Simulation summary

According to PET-MAD-S 1.6 (machine-learned potential), ordered Sn<sub>0.5</sub>Ge<sub>0.5</sub> in No. 22 (-3.6% biaxial strain in the (100) plane) has an average volume per atom of 22.5 Å³ per atom.

At the PBE+U level, Ba<sub>4</sub>CuCrO<sub>6</sub> in No. 63 shows an average volume per atom of 18.5 Å³ per atom.

At the PET-MAD-S 1.6 (machine-learned potential) level, Hf<sub>2</sub>MoNbN<sub>4</sub> in No. 187 shows an average volume per atom of 10.8 Å³ per atom.

According to PBE+D3(BJ), 1T-HfSe<sub>2</sub> (-1% biaxial strain in the (0001) plane) has an average volume per atom of 23.8 Å³ per atom.

At the SevenNet-l3i5 (machine-learned potential) level, In2Ga2As3Sb in R3m (+1.5% uniaxial strain along [0001]) shows an average volume per atom of 28.5 Å³ per atom.

At the PBEsol level, CoPtNi<sub>4</sub>Cu<sub>2</sub> in No. 156 (at 5 GPa) shows an average volume per atom of 11.2 Å³ per atom.

At the rev-vdW-DF2 level, Sn<sub>2</sub>FeNbO<sub>6</sub> in No. 25 (+0.8% uniaxial strain along [010]) shows an average volume per atom of 13.8 Å³ per atom.

At the SevenNet-0 (machine-learned potential) level, RuAg in No. 123 shows an average volume per atom of 15.6 Å³ per atom.

According to MACE-MPA-0 (machine-learned potential), Cs<sub>4</sub>PF in No. 31 (+1.5% biaxial strain in the (001) plane) (remark: doubtful: it relaxed to a cell whose proportions differ from the given one's by over 8%) has an average volume per atom of 50.8 Å³ per atom.

At the r2SCAN level, ordered Sn<sub>0.5</sub>Si<sub>0.5</sub>O<sub>2</sub> in No. 216 shows an average volume per atom of 22.1 Å³ per atom.

According to r2SCAN, Na2Au2TeSe in P4mm has an average volume per atom of 23.3 Å³ per atom.

According to MACE-MPA-0 (machine-learned potential), Ga<sub>2</sub>AlSb<sub>3</sub> in No. 44 (+2% uniaxial strain along [100]) has an average volume per atom of 30.1 Å³ per atom.

According to PBEsol, CuCrTiS<sub>4</sub> in No. 46 has an average volume per atom of 16.9 Å³ per atom.

At the PET-OMAD-S+D3(BJ) (machine-learned potential) level, Tl<sub>3</sub>Ga<sub>3</sub>Se<sub>5</sub>Te in No. 8 shows an average volume per atom of 26.4 Å³ per atom.

At the PBE level, OsFeSb<sub>3</sub>As in No. 6 (-1.5% uniaxial strain along [010]) shows an average volume per atom of 20.1 Å³ per atom.

At the PBE level, Zr2HfO6 in P-3m1 (at 10 GPa) shows an average volume per atom of 10.7 Å³ per atom.